Calculated properties

compound & functional & remark & result \\
\hline
Σ3 (110)/(114)[1-10] asymmetric tilt grain boundary in rock-salt TiN & r²SCAN & not checked against measurements & grain boundary energy 1.814 J/m²; excess volume per area 0.45 Å \\
Σ3 (110) twist grain boundary in rock-salt TaC & r²SCAN & not checked against measurements & grain boundary energy 2.776 J/m²; excess volume per area 0.55 Å \\
Σ77 (645)[11-2] symmetric tilt grain boundary in fcc Rh & RPBE & the same calculation in r2SCAN missed its lab check & grain boundary energy 1.142 J/m² \\
Σ31 (7-32)[11-2] symmetric tilt grain boundary in fcc Al & RPBE & the same calculation in r2SCAN missed its lab check & grain boundary energy 0.424 J/m² \\